First-principles data

Cu3GeSe4 (I-42m) by r2SCAN+rVV10 → relative area of the {001} form in the equilibrium morphology 7.5 %